Calculations on the surface reaction SiHF₂_ads → SiHF_ads + F_ads on single-crystal Rh(100) with optB88-vdW//rev-vdW-DF2 (remark: the same calculation in rev-vdW-DF2 missed its lab check; only an estimate, as no saddle converged; a reactant or product has no intact minimum; further bonds break past the saddle) yield an activation barrier relative to the adsorbed reactant of 0.24 eV.
Calculations on the reaction Ru(hfac)2(CO)2* → Ru(CF3C(O)CC(CF3)O)(hfac)(CO)2* + H* on Ru(0001) precovered with 23.9 B per nm² (1.59 nm² cell, hfac: hexafluoroacetylacetonate) with optB88-vdW//rev-vdW-DF2 (remark: the same calculation in rev-vdW-DF2 missed its lab check on clean surfaces' barriers; the barrier may be too high, as the path starts above the reactants' lowest state; the search may have missed a lower arrangement of the layer) yield an activation barrier relative to the adsorbed reactant of 1.39 eV and an E_a,app (from the gas-phase reactant) of 0.01 eV.
With RPBE//rev-vdW-DF2, we obtain for dissociation of adsorbed CH₂OH into HCHO* and H* on Al-terminated NiAl(100) an activation barrier relative to the adsorbed reactant of 0.52 eV.
Calculations on the surface reaction CH₃OH(ads) → CH₃O(ads) + H(ads) on Cp-covered Ir(111) (1.9 Cp nm⁻²) (1.61 nm² surface supercell) with RPBE//rev-vdW-DF2 (remark: the layer has a lower arrangement that the search missed) yield an activation barrier relative to the adsorbed reactant of 0.95 eV and a reverse barrier referenced to the products adsorbed separately of 0.53 eV.